{"compound": "CoCl* + H* -> Co* + HCl* on CoSi₂(110) (Co/Si termination)", "method": "optB88-vdW//rev-vdW-DF2", "remark": "this method puts whole depositions too far uphill", "reaction energy (each species adsorbed separately) [eV]": 0.51}
{"compound": "Al(CH₃)* + H* → Al* + CH₄* on the Al-terminated Al₃Ti(110) surface", "method": "optB88-vdW//rev-vdW-DF2", "remark": "this method puts whole depositions too far uphill", "reaction energy (each species adsorbed separately) [eV]": 0.03}